Calculated properties

Compound	Symmetry	System	Functional	Remark	ΔE_f [eV]
diamond-cubic germanium	-	neutral germanium interstitial, 32-atom simulation cell, with respect to the elemental phases	DFT-PBEsol	doubtful	3.35
In2GaAlSb4	R3m	neutral indium-on-antimony antisite defect (next to 1 Ga and 3 In), 32-atom simulation cell, with respect to the elemental phases	DFT (LDA)	doubtful: it includes the strain energy of another functional's geometry	1.08
rutile zinc fluoride	P42/mnm	neutral vacancy on the fluorine sublattice, 24-atom cell, F-rich growth conditions	DFT-PBE	-	5.04
Al3InN4	P-43m	neutral aluminum-on-indium antisite defect, 32-atom simulation cell, with respect to the elemental phases	DFT-r2SCAN	-	-3.41
PbGeSi4	P3m1	neutral vacancy on the silicon sublattice (site 2 of 4), 24-atom simulation cell, with respect to the elemental phases	MACE-MPA-0 (machine-learned potential)	-	-0.26
Pt3PdSi2	Amm2	neutral silicon-on-palladium antisite defect (site 1 of 2), 36-atom simulation cell, with respect to the elemental phases	DFT-r2SCAN	doubtful: it includes the strain energy of another functional's geometry	2.62
CdZnO2	Pmn21	neutral oxygen interstitial, 32-atom simulation cell, with respect to the elemental phases	SevenNet-l3i5 (machine-learned potential)	-	1.45
Ga2NAs	P3m1	neutral vacancy on the nitrogen sublattice, 36-atom simulation cell, with respect to the elemental phases	DFT-r2SCAN	doubtful: a label or description may not fit the structure that was computed	0.70
Al4P3As	Amm2	neutral vacancy on the aluminum sublattice (next to 4 P), 32-atom supercell at -1.2% equibiaxial strain parallel to (001), pure elements as reservoirs	DFT (LDA)	-	5.14
Zr4H7O	P-43m	neutral Zr interstitial, 24-atom cell, from the pure elements	DFT-PBE	-	6.44
TaWSe4	-	neutral Ta vacancy in a sheet, 36-atom cell, from the pure elements	DFT-PBEsol	doubtful: it includes the strain energy of another functional's geometry	5.65
orthorhombic iron disulfide	-	neutral interstitial hydrogen, 48-atom cell, Fe-rich growth conditions	r2SCAN+rVV10	doubtful: it includes the strain energy of another functional's geometry	2.31